Simulation summary

[r2SCAN meta-GGA] Ru [P63/mmc, hexagonal], vacancy-trapped carbon, C coordinated by 5 Ru, vacancy formation energy included, C referenced to diamond (remark: not checked against measurements): dissolution energy neglecting zero-point vibrations = 3.49 eV
[DD-PBE0 on r2SCAN geometries] interstitial Ru impurity in hydrogenated silicon nitride dielectric (amorphous SiN:H, [H] = 20 at.%), charge state +1, E_F at midgap, averaged over the lowest-energy site of each cell (remark: not checked against measurements; the glass is a bond-switching model; the glass settled further in some cells): insertion energy relative to an isolated Ru atom = -2.94 eV
[r2SCAN+rVV10 on rescaled r2SCAN geometries] TaN [P-62m, hexagonal], V_N–O complex, O coordination: 5 Ta, incl. E_f(V_N) vs. elemental N, O source: O2 gas (remark: not checked against measurements): dissolution energy neglecting zero-point vibrations = -0.61 eV, heat of solution with the ZPE correction calculated in r2SCAN = -0.57 eV
[RPBE on r2SCAN geometries] interstitial Mo in amorphous TaB2, relaxed from the largest voids, site-averaged (remark: not checked against measurements; a learned potential made the glass): solution energy relative to bulk Mo = 0.35 eV
[r2SCAN+rVV10] organosilicate glass (SiCOH) with one methyl group to three Si (modelled as Si30C10O55H30), one Cl2 molecule, at one cell's lowest site, centred 2.61 Å from the nearest atom of the undisturbed glass, closest contact Cl to H 2.73 Å (remark: not checked against measurements; the glass is a bond-switching model): binding energy of the dissolved species in the host (free gas as zero, negative if bound) = -0.51 eV, ΔZPE of dissolution = 0.02 eV
[r2SCAN meta-GGA] an extra Ca atom in amorphous SiO2, charge 0, mean over cells' lowest sites (remark: not checked against measurements; a learned potential made the glass): solution energy relative to bulk Ca = -0.60 eV, insertion energy relative to an isolated Ca atom = -2.70 eV
[r2SCAN meta-GGA] interstitial Ge in amorphous WN, relaxed from the largest voids, site-averaged (remark: not checked against measurements; a learned potential made the glass): solution energy relative to bulk Ge = 1.30 eV
[optB86b-vdW on r2SCAN geometries] CuAl2 [I4/mcm, tetragonal], Ge_Al, Δμ_i ≤ 0 and vacancy E_f ≥ 0 as the only bounds on the rich limits, no limits from other compounds (remark: not checked against measurements): dissolution energy of Ge from bulk Ge (Cu-rich) = 0.09 eV, dissolution energy of Ge from bulk Ge (Al-rich) = 0.33 eV
[r2SCAN meta-GGA] Ta2AlC [P63/mmc, hexagonal], Ru_C (remark: not checked against measurements): Ru impurity formation energy, referenced to bulk Ru and diamond = 7.20 eV
[r2SCAN meta-GGA] interstitial Ru in amorphous Hf2Si2O5N2, charge state +4, E_F at midgap, averaged over the lowest-energy site of each cell (remark: not checked against measurements; a learned potential made the glass): solution energy relative to bulk Ru = 5.79 eV, insertion energy relative to an isolated Ru atom = -0.48 eV
[HSE06 on r2SCAN geometries] interstitial Rh in amorphous InGaZnO4, charge state +3, E_F at midgap, averaged over the lowest-energy site of each cell (remark: not checked against measurements; a learned potential made the glass): insertion energy relative to an isolated Rh atom = -5.87 eV
[r2SCAN meta-GGA] interstitial Mo in amorphous MoN, relaxed from the largest voids, site-averaged (remark: not checked against measurements; a learned potential made the glass): solution energy relative to bulk Mo = 0.47 eV